We ran HSE06 hybrid DFT on a free-standing 2D crystal of CdO (remark: doubtful: the step to a band edge, which was taken from another method's bands, may not hold here) and found that its calculated band gap is 1.08 eV.